Computed values

[harmonic transition-state theory on r2SCAN+rVV10//rev-vdW-DF2] reaction Ru(C2H5)Cp(CO)2* → Ru(C2H5)Cp(CO)* + CO* on Ru(0001) precovered with 1.9 (Cp) per nm², surface cell area 1.59 nm² (remark: the same calculation in rev-vdW-DF2 missed its lab check on clean surfaces' barriers; may be too fast, as any rise to the separated fragments isn't counted): base-10 logarithm of the forward reaction rate constant in s⁻¹ at 200 °C = 11.7, base-10 logarithm of the forward reaction rate constant in s⁻¹ at 300 °C = 12.0, base-10 logarithm of the forward reaction rate constant in s⁻¹ at 400 °C = 12.2, log10 of the reactive sticking coefficient at 300 °C, neglecting site blocking by the layer = 0.0